* trigonal HfMoSe3Te [P3m1]: rVV10 volume per atom 24.7 Å³/atom
* monoclinic PbAtI [Cm]: r²SCAN+rVV10 mean At–neighbor distance (3 nearest neighbors) 3.305 Å, mean I–neighbor distance (3 nearest neighbors) 3.245 Å
* monoclinic CdInGaSe2Te2 [C2], uniaxial strain ε = +2.4% along [001]: DFT (r2SCAN) strain energy 1.623 meV per atom, σ_uniaxial (tensile > 0) 0.701 GPa
* tetragonal Hf5Cd [P4/mmm], uniaxially strained by +2% along [100], zero transverse strain: SevenNet-l3i5 (machine-learned potential) lowest zone-center optical phonon frequency (negative if imaginary) 37.91 1/cm
* tetragonal TiSi3C4 [P-4m2], under 8 GPa pressure: DFT (PBEsol) calculated band-gap energy 0.93 eV
* D022 Pd3In: DFT (PBEsol) volume per atom 15.6 Å³/atom
* BN [F-43m]: G0W0+BSE lowest direct exciton binding energy 0.370 eV, lowest bright exciton energy 10.24 eV, index of refraction at 589 nm (excitons included) 2.150; vs lab value: refractive index 2.117 (zincblende, visible range); BN (hexagonal, P63/mmc): exciton binding energy 130 meV
* trigonal ordered AlAs0.5Sb0.5 [P3m1]: DFT-LDA lowest zone-center optical phonon frequency (negative if imaginary) 53.61 1/cm
* hexagonal Hf2Al [P-62m]: hybrid DFT (HSE06) calculated band-gap energy 0.00 eV
* tetragonal Ti2O [P42/mnm]: DFT (r2SCAN) density of states N(E) averaged over approximately EF ± 0.2 eV 0.605 states/eV per atom, orientationally averaged unscreened plasma frequency 3.964 eV, basal-plane Drude plasma energy ħω_p 3.986 eV, c-axis unscreened plasma energy 3.921 eV, product of resistivity and electron mean free path, averaged over directions 11.44 10⁻¹⁶ Ω m², basal-plane ρλ 11.51 10⁻¹⁶ Ω m²
* hexagonal ScNiAl [P-62m]: r²SCAN+rVV10 density of states N(E) averaged over approximately EF ± 0.2 eV 0.755 states/eV per atom
* FeCo2NiB2 [Fmm2]: AM05 density of states N(E) averaged over approximately EF ± 0.4 eV 1.004 states/eV per atom, spin polarization near the Fermi level -48.35 %, largest single-site spin moment (m_max) 1.954 μB
* orthorhombic ScSO [Cmce]: PET-MAD-S 1.6+D3(BJ) (machine-learned potential) GH 50.11 GPa, Young's modulus E in the Hill approximation 132.2 GPa, Hill-averaged Poisson ratio 0.319, longitudinal sound speed in the polycrystalline material 7.109 km s⁻¹, isotropic aggregate VS 3.666 km s⁻¹, θD from the mean sound velocity 509.4 K
* rhombohedral PbMgSe2 [R3m]: MS-PBEl hole conductivity effective mass (directional harmonic mean) 0.874 m_e
* monoclinic Ba4Cd2Bi3As [Cm]: r²SCAN+SOC formation energy -0.99 eV atom⁻¹
* ScZrV2Bi2 [I4mm]: DFT (r2SCAN) volume per atom 20.8 Å³/atom
* monoclinic Au2AgNiIn2 [C2], +1% (010) biaxial strain: DFT (PBEsol) volume per atom 18.0 Å³/atom
* tetragonal CaAgPO4 [I-4]: DFT (PBEsol) (remark: without LO-TO splitting) highest phonon wavenumber at q = 0 (without LO–TO splitting) 985 1/cm
* AuPO4 [C2/c]: DFT (r2SCAN) (remark: doubtful: two programs disagree under PBEsol) length of lattice vector b 5.745 Å
* RuSi [Pnma]: MACE-MPA-0 (machine-learned potential) volume per atom 13.8 Å³/atom
* cubic ordered Al0.75Ga0.25N [P-43m]: HSE06+BSE index of refraction at 589 nm (excitons included) 2.197
* Zn3CdAt8 [P-3m1]: rVV10 electron effective mass m* 0.09 m_e
* tetragonal ordered BeSe0.25S0.75 [I4mm]: DFT (r2SCAN) hole conductivity effective mass (directional harmonic mean) 0.592 m_e
* rhombohedral LaC3O6H3 [R3m]: TM formation energy -1.52 eV atom⁻¹
* Mn2OsSi [Pmmm], +2.4% biaxial strain in the (100) plane, other dimensions held: PBEsol+DMFT largest screened d-shell local moment in the paramagnetic phase 2.753 μB, largest equal-time local magnetic moment of any d shell 3.087 μB
* tetragonal Au2Cu2SnIn [I4mm]: DFT (PBEsol) lowest zone-center optical phonon frequency (negative if imaginary) 48.47 1/cm
* Cs3KAg4O4 [P1]: DFT (PBEsol) volume per atom 28.2 Å³/atom
* rock-salt SiC [Fm-3m]: hybrid DFT (HSE06) density of states N(E) averaged over approximately EF ± 0.2 eV 0.070 states/eV per atom
* hexagonal RbBrF2 [P63/mmc], shear strain of +1.5% between the [0001] and [1-100] directions: hybrid DFT (HSE06) calculated band-gap energy 4.63 eV
* orthorhombic Ga6PAs5 [C222]: PET-OMAD-S (machine-learned potential) (remark: without LO-TO splitting) highest phonon wavenumber at q = 0 (without LO–TO splitting) 339 1/cm
* cubic YRhTe [F-43m]: DFT (PBEsol) hole conductivity effective mass (directional harmonic mean) 0.148 m_e, GH 50.46 GPa, Young's modulus E in the Hill approximation 131.2 GPa, C11 182.7 GPa, C12 73.31 GPa
* Ba2Sc2O5 [P4/mmm], at 3 GPa: DFT-LDA lowest zone-center optical phonon frequency (negative if imaginary) 87.62 1/cm